Computed values

When Li on Ga's site next to Mg on Ga's site in wurtzite GaN (P63mc) (net spin 1 μB at charge 0 and 2 μB at charge -1, in a metastable form at charge -1) is calculated with DD-r2SCAN (remark: such values missed their lab check), the ΔE_rel at q = 0, initial geometry q = -1 is 1.05 eV, the Huang–Rhys factor in charge state 0, starting from the geometry of charge state -1 is 37, the ħΩ (charge 0, 0/-1 configuration coordinate) is 26 meV, the ΔE_rel at q = -1, initial geometry q = 0 is 1.09 eV, the Huang–Rhys factor in charge state -1, starting from the geometry of charge state 0 is 36 and the ħΩ (charge -1, 0/-1 configuration coordinate) is 28 meV. When substitutional tellurium on the oxygen site in zinc oxide (ZnO) (total spin moment of 0 μB in the +4 charge state and 1 μB in the +3 charge state, with a metastable structure in the +3 charge state) is calculated with DFT-HSE06 (remark: the same atoms are lower as another defect; a lower electronic state was found; one charge is never the lowest (negative U); an unsure charge correction; such values missed their lab check), the ΔE_rel at q = +4, initial geometry q = +3 is 1.81 eV and the ΔE_rel at q = +3, initial geometry q = +4 is 1.25 eV.